Calculated properties

r2SCAN meta-GGA predicts that the orthorhombic SrZrSe3 (001) surface (space group Pnma, No. 62) has a surface energy of 0.43 J/m².
derived from AMSET without the carriers' screening of phonons (r2SCAN's bands fitted to HSE06's, with spin-orbit coupling), and from the phonons' Boltzmann equation (r2SCAN) predicts that tetragonal AgCuZnSiSe4 (space group I-4, No. 82) has a peak figure of merit with holes at 300 K for the calculated lattice of 0.131.
Boltzmann equation in r2SCAN+rVV10 predicts that tetragonal AgMg2AlSe4 (space group I-42m, No. 121) has a share of the lattice thermal conductivity that is tunnelling between modes at 300 K by the Boltzmann equation in r2SCAN of 3.88 %, a ratio of the best direction's lattice thermal conductivity to the worst's at 300 K by the Boltzmann equation in r2SCAN of 1.06, a lattice thermal conductivity in its worst direction at 300 K by the Boltzmann equation in r2SCAN of 2.50 W/(m K), a mean width of the phonons, as a share of their frequency, at 300 K by the Boltzmann equation in r2SCAN of 2.00 % and a mean lattice thermal conductivity in r2SCAN with dispersion forces at 300 K of 2.6 W/(m K).
HSE06 hybrid DFT predicts that tetragonal AgZn2BO4 (space group I-42m, No. 121) has a theoretical least direct gap of 3.06 eV, a density of 6.22 g/cm³ and an energy above competing phases of 59 meV/atom.
r2SCAN meta-GGA gives the orthorhombic La2ZrO5 (210) surface (space group Pnma, No. 62) a surface energy of 0.81 J/m².
HSE06+D3 predicts that rhombohedral Y2GeI2 (space group R-3m, No. 166) has a formation energy of -1.45 eV per atom.
optB86b-vdW gives orthorhombic SnS (space group Pnma, No. 62) a net magnetic moment of 0.00 μB per atom.
HSE06 hybrid DFT predicts that cubic AlN (space group F-43m, No. 216) (carriers: electrons) (remark: or more) has a least vertical distance from the electrons' band to the next, near its edge, in HSE06 of 3 eV and a least vertical distance from the electrons' band to the next, near its edge, in HSE06, up to 5 eV of 5.00 eV.
r2SCAN meta-GGA gives rhombohedral Dy4Se3 (space group R-3m, No. 166) a resistivity at 300 K of 82.3 μΩ cm.
HSEsol gives MgCdS2 (space group I-42d) a formation energy of -1.16 eV per atom.
r2SCAN+U gives the orthorhombic LiNiAsO4 (001) surface (space group Imma, No. 74) (remark: may be polar) a surface energy of 1.42 J/m².
r2SCAN meta-GGA gives the orthorhombic Ti2GaSi3 (001) surface (space group Amm2, No. 38) a surface energy of 1.87 J/m².
r2SCANh predicts that perovskite LaRhO3 has a static dielectric constant of 18.3.
r2SCAN, with independent particles gives Mn2Pd4AlSn (space group R-3m) a film's extinction coefficient k at 248 nm of 2.16 and a film's refractive index n at 248 nm of 1.96.
r2SCAN meta-GGA gives monoclinic Na5SbO5 (space group C2/m, No. 12) a formation energy of -1.70 eV per atom.
r2SCAN+rVV10 predicts that rhombohedral KYTe2 (space group R-3m, No. 166) has a lattice thermal conductivity in its best direction at 300 K by the Boltzmann equation in r2SCAN of 4.20 W/(m K) and a rise in the lattice thermal conductivity in r2SCAN with dispersion forces at 300 K with one isotope of each element of 2.0 %.
r2SCAN meta-GGA predicts that rhombohedral Ba4SI3 (space group R-3m, No. 166) has a volume of 39.9 Å³ per atom.
r2SCAN+rVV10 gives Cd3TeS2 (space group Fdd2) a lattice thermal conductivity along a at 300 K by the Boltzmann equation in r2SCAN of 2.61 W/(m K), a lattice thermal conductivity along b at 300 K by the Boltzmann equation in r2SCAN of 2.39 W/(m K), a lattice thermal conductivity along c at 300 K by the Boltzmann equation in r2SCAN of 2.68 W/(m K), a free path beyond which half of the heat is carried at 300 K by the Boltzmann equation in r2SCAN of 96.0 nm, a mean lattice thermal conductivity with one isotope of each element at 300 K by the Boltzmann equation in r2SCAN of 2.58 W/(m K) and a share of the heat-carrying phonons' scattering that is by four-phonon collisions at 300 K by the Boltzmann equation in r2SCAN of 21.9 %.
r2SCAN meta-GGA predicts that tetragonal Ba4Zr3O10 (space group I4/mmm, No. 139) has a volume of 15.7 Å³ per atom.
HSE06 hybrid DFT predicts that cubic Hf3SiO8 (space group P-43m, No. 215) has a formation energy of -3.40 eV per atom.
HSE06 hybrid DFT gives tetragonal Ba3Sn2O7 (space group I4/mmm, No. 139) a theoretical least direct gap of 3.95 eV, a density of 6.86 g/cm³ and an energy above competing phases of -1 meV/atom.
r2SCAN meta-GGA gives rhombohedral Zn2TeSe (space group R3m, No. 160) a shear modulus of 27 GPa and a Young's modulus of 70 GPa.
DD-r2SCANH predicts that zircon ScVO4 has an excess of the least direct gap over the band gap by DD-r2SCANH of 0.00 eV.
DFT (PBEsol) predicts that trigonal Ca2YSe3 (space group P-3m1, No. 164) has a bulk modulus of 62 GPa.